Computed values

crystal; symmetry; theory; calculated band gap [eV]
MgInGaS4; Imma; HSE06; 1.84
C4H6HgN8S2; P21/c; r2SCAN+rVV10; 2.94